Computed values

formula  system  functional  remark  thermochemical threshold at 0 K [eV]
gas-phase dissociative ionization e⁻ + Si(OMe)3(Me-amd) → Si(OMe)3 + Me-amd⁺ (rearranged) + 2 e⁻  Me-amd: N,N'-dimethylacetamidinato  ωB97M-V//ωB97X-D3(BJ)  not checked against measurements  12.69